Co at the Σ9 (221)[1$\bar{1}$0] symmetric tilt grain boundary in fcc Rh, solute in place of Rh, solute density per area 2.31 nm⁻² by r²SCAN => minimum Co-Rh internuclear distance 2.40 Å, QTAIM (Bader) atomic charge of the Co solute 0.44 e, additional expansion perpendicular to the boundary plane vs. the clean boundary -0.07 Å, magnetic moment at the Co solute site 2.16 μB